S substituting for Ti at the (011) twin boundary in C54 TiSi2, one solute atom per 1.13 nm², with a the shortest axis and c the longest
functional: DFT (r2SCAN)
remark: not checked against measurements
segregation energy from a substitutional site in bulk TiSi2 (negative if bound) (most stable site): -0.67 eV

As substituting for Si at the coincidence interface of C54 TiSi2(001) with Ti-terminated TiN(111), substituting for Si 1.1 Å from the interface plane, one solute atom per 1.38 nm², matched at 7:19 surface cells, rotated by 4.2°, TiN strained by -3.1% and -3.6%, with a the shortest axis and c the longest
functional: DFT (r2SCAN)
remark: not checked against measurements; an idealized interface, with no sites tried inside the TiN; may not be fully relaxed; the host has moments that may be an artifact; the interface was relaxed in a higher electronic state
segregation energy from a substitutional site in bulk TiSi2 (negative if bound): -0.30 eV

S substituting for Si at the coincidence interface of C54 TiSi2(001) with two sheets of graphene, substituting on the most compressed Si site, one solute atom per 0.59 nm², matched at 1:4 surface cells, rotated by 0.1°, graphene strained by -2.8% and -3.4%, with a the shortest axis and c the longest
functional: r2SCAN+rVV10
remark: not checked against measurements; an idealized interface, with no sites tried inside the graphene
segregation energy from a substitutional site in bulk TiSi2 (negative if bound): 0.37 eV